Task: estimate the DFT-r2SCAN result for SrLaZn<sub>2</sub>Si<sub>2</sub> (space group C2/m, monoclinic).
Answer: computed E<sub>g</sub> 0.0 eV

Q: What does DFT-PBEsol give for MoMgZn<sub>2</sub> (space group P4/mmm, tetragonal)?
A: The computed E<sub>g</sub> is 0.0 eV.

As measured, ZrSiO4 (phase not stated) has a band gap of 6.5 eV.
Task: estimate the LAK result for reidite (ZrSiO<sub>4</sub>).
Answer: computed E<sub>g</sub> 4.7 eV

Experimentally, MgGeP2 (sphalerite, F-43m) has a band gap of 2.0 eV.
Q: What does LDA (VWN) give for chalcopyrite MgGeP<sub>2</sub>?
A: The computed E<sub>g</sub> is 1.3 eV.

Experimentally, unstrained Mg2SiO4 (forsterite, Pnma) has an optical gap of 7.5 eV (single crystal, onset of absorption, possibly excitonic, band gap may be higher, optical transmission).
Task: estimate the DD-RSH-CAM result for ringwoodite (Mg<sub>2</sub>SiO<sub>4</sub>) (uniaxial [111] strain of +1.5%).
Answer: computed E<sub>g</sub> 9.0 eV

Q: What does SOGGA give for NbCu<sub>2</sub> (space group Immm, orthorhombic) (lattice parameters set to NbNi<sub>2</sub> values)?
A: The computed E<sub>g</sub> is 0.0 eV.

Task: estimate the DFT-HSE06 result for Ba<sub>2</sub>OsBiO<sub>6</sub> (space group R-3, rhombohedral) (uniaxial [1-100] strain of -1.5%) (remark: not the ground state; doubtful: the cells may differ in a second way, such as a distortion that only some of them made, so their differences needn't come from the stated change).
Answer: computed E<sub>g</sub> 2.1 eV

Q: What does DFT-HSE06 give for Co<sub>3</sub>AgC (space group Pm-3m, cubic)?
A: The computed E<sub>g</sub> is 0.0 eV.